DFT results

| compound | symmetry | method | remark | Seebeck coefficient at zero doping and 900 K with 1/τ(E) ∝ DOS(E) [uV/K] |
|---|---|---|---|---|
| Sr4PtTi3O12 | P4/m, no. 83 | r2SCAN + spin-orbit coupling | The undoped crystal's own electrons and holes change the coefficient by 10 μV/K or more up to 10¹⁸ per cm³ at 900 K, and the second set's often at heavier doping and lower temperature too. Those values hang on the gap, and on giving electrons and holes the same relaxation time. r2SCAN usually makes a gap too narrow. HSE06 gives these bands a gap of 2.66 eV | -824 |